Computed values

Sc6IrCo5 (space group Cmmm), +1.5% uniaxial strain along [001] | DFT-PBEsol | theoretical bandgap: 0.00 eV